Calculated properties

MnFePt6Ni (Fmm2)
functional: PET-OMat-S (machine-learned potential)
formation energy per atom: -0.2 eV per atom

Tl2Cu2HfSe4 (C2/m)
functional: PBEsol
average volume per atom: 22 Å³/atom

AsTe2 (C2/m), -2% strain applied along the [100] axis
functional: rev-vdW-DF2
strain energy: 1.932 meV per atom
stress along the uniaxial loading direction (positive for tension): -0.982 GPa

RbCo3O6 (C2/m)
functional: MS-B86bl
remark: doubtful: it includes the strain energy of another functional's geometry
formation energy per atom: -1.2 eV per atom

RaSrSTe (P2/m), Pm chemical order, 67% hetero-pairs
functional: HSE06
calculated band-gap energy: 2.6 eV

Fe7Al2 (P-3m1)
functional: PBEsol
magnetic moment: 1.6 Bohr magnetons per atom

Pb2Mg2SSe3 (P3m1)
functional: HSE06
calculated smallest direct gap: 2.287 eV

Ca3Tl4Al2 (C2/m)
functional: PBEsol
ρ_calc: 7.169 g/cm3
average distance from each atom to its closest neighbor: 2.919 Å
lattice parameter along the a axis: 11.38 Å
lattice parameter b: 4.873 Å
c: 9.239 Å
lattice parameter β (conventional cell): 116.2 degrees